Calculated properties

When a gate stack of 2 nm HfO₂ on 1.3 nm SiO₂ with isolated Sn dopants in the HfO₂ is calculated with r2SCAN (Freysoldt), the BE is 0.000 eV, the log₁₀ of the threshold voltage shift ΔVth in mV is -0.710, the common logarithm of the gate leakage in amperes per square centimeter is -2.92 and the log10 of the random telegraph noise in µV is 1.92.